monoclinic zirconium(IV) oxide, Re<sub>Zr</sub> by DD-RSH-CAM -> distance from the Re atom to its nearest neighbour, O (charge +3) 1.76 Å, displacement of the Re atom from the lattice site (charge +3) 0.06 Å, distance from the Re atom to its nearest neighbour, O (charge +2) 1.83 Å, displacement of the Re atom from the lattice site (charge +2) 0.05 Å, distance from the Re atom to its nearest neighbour, O (charge +1) 1.94 Å, displacement of the Re atom from the lattice site (charge +1) 0.04 Å
β-gallium sesquioxide, Re<sub>Ga</sub>, on the 4i site with 6 O neighbours at a mean 2.00 Å by r²SCAN -> distance from the Re atom to its nearest neighbour, O (charge +4) 1.83 Å, displacement of the Re atom from the lattice site (charge +4) 0.01 Å, distance from the Re atom to its nearest neighbour, O (charge +3) 1.89 Å, displacement of the Re atom from the lattice site (charge +3) 0.02 Å, distance from the Re atom to its nearest neighbour, O (charge +2) 1.93 Å, displacement of the Re atom from the lattice site (charge +2) 0.03 Å
zincite (zinc monoxide), Re<sub>Zn</sub> by r²SCAN -> distance from the Re atom to its nearest neighbour, O (charge +4) 1.78 Å, displacement of the Re atom from the lattice site (charge +4) 0.27 Å, distance from the Re atom to its nearest neighbour, O (charge +3) 1.87 Å, displacement of the Re atom from the lattice site (charge +3) 0.29 Å
bixbyite In2O3 [Ia-3], Re on In's site, on the 24d site with 6 O neighbours at a mean 2.19 Å by r²SCAN -> distance from the Re atom to its nearest neighbour, O (charge +4) 1.83 Å, displacement of the Re atom from the lattice site (charge +4) 0.04 Å, distance from the Re atom to its nearest neighbour, O (charge +3) 1.84 Å, displacement of the Re atom from the lattice site (charge +3) 0.05 Å, distance from the Re atom to its nearest neighbour, O (charge +2) 1.94 Å, displacement of the Re atom from the lattice site (charge +2) 0.02 Å
alpha-aluminum(III) oxide, Re<sub>Al</sub> by HSE -> distance from the Re atom to its nearest neighbour, O (charge -2) 2.14 Å, displacement of the Re atom from the lattice site (charge -2) 0.15 Å
rutile SnO2 [P42/mnm], Re on Sn's site by HSE -> distance from the Re atom to its nearest neighbour, O (charge +3) 1.86 Å, displacement of the Re atom from the lattice site (charge +3) 0.00 Å, distance from the Re atom to its nearest neighbour, O (charge +2) 1.88 Å, displacement of the Re atom from the lattice site (charge +2) 0.00 Å, distance from the Re atom to its nearest neighbour, O (charge +1) 1.94 Å, displacement of the Re atom from the lattice site (charge +1) 0.00 Å
hexagonal lanthanum sesquioxide [P-3m1, no. 164], Re<sub>La</sub> by r²SCAN -> distance from the Re atom to its nearest neighbour, O (charge +4) 1.88 Å, displacement of the Re atom from the lattice site (charge +4) 0.23 Å, distance from the Re atom to its nearest neighbour, O (charge +3) 1.75 Å, displacement of the Re atom from the lattice site (charge +3) 0.41 Å, distance from the Re atom to its nearest neighbour, O (charge +2) 1.87 Å, displacement of the Re atom from the lattice site (charge +2) 0.43 Å
anatase titanium(IV) oxide [I4<sub>1</sub>/amd, no. 141], Re<sub>Ti</sub> by DD-RSH-CAM -> distance from the Re atom to its nearest neighbour, O (charge 0) 1.99 Å, displacement of the Re atom from the lattice site (charge 0) 0.00 Å, distance from the Re atom to its nearest neighbour, O (charge -1) 1.99 Å, displacement of the Re atom from the lattice site (charge -1) 0.02 Å
MgAl2O4 spinel [Fd-3m], Re on Mg's site by r²SCAN (remark: this charge state isn't settled) -> distance from the Re atom to its nearest neighbour, O (charge -2) 1.95 Å, displacement of the Re atom from the lattice site (charge -2) 0.68 Å
IGZO [R3m, no. 160], Re<sub>Zn</sub> by r²SCAN -> distance from the Re atom to its nearest neighbour, O (charge +2) 1.89 Å, displacement of the Re atom from the lattice site (charge +2) 0.17 Å
α-quartz silicon(IV) oxide, Re<sub>Si</sub> by r²SCAN -> distance from the Re atom to its nearest neighbour, O (charge -1) 1.93 Å, displacement of the Re atom from the lattice site (charge -1) 0.19 Å, distance from the Re atom to its nearest neighbour, O (charge -2) 1.85 Å, displacement of the Re atom from the lattice site (charge -2) 0.71 Å